{"formula": "Hf3PdAl3Ge2", "sg": "P-62m", "xc": "r2SCAN", "ε_2 at 3 eV excluding the intraband (Drude) term": 17, "ε_2 at 5 eV excluding the intraband (Drude) term": 12}
{"formula": "Sc5SnTe5", "sg": "C2/m", "xc": "r²SCAN+rVV10", "ε_2 at 3 eV excluding the intraband (Drude) term": 10, "ε_2 at 5 eV excluding the intraband (Drude) term": 7.3}
{"formula": "DySe", "sg": "Fm-3m", "xc": "r2SCAN", "ε_2 at 3 eV excluding the intraband (Drude) term": 1.4, "ε_2 at 5 eV excluding the intraband (Drude) term": 5.4}
{"formula": "YHfRh", "sg": "Pnma", "xc": "r2SCAN", "ε_2 at 3 eV excluding the intraband (Drude) term": 14, "ε_2 at 5 eV excluding the intraband (Drude) term": 9.3}